Computed values

- ordered AlSb0.125As0.875 (space group #216), Au_Al center, ordered-alloy host, Wyckoff position 16e, coordinated by 3 As and 1 Sb (mean bond length 2.49 Å): HSE closest gold–arsenic distance, charge state +1 2.48 Å, Au dopant offset from the lattice site at q = +1 0.17 Å, closest gold–arsenic distance, charge state 0 2.48 Å, Au dopant offset from the lattice site at q = 0 0.20 Å, closest gold–arsenic distance, charge state -1 2.51 Å, Au dopant offset from the lattice site at q = -1 0.20 Å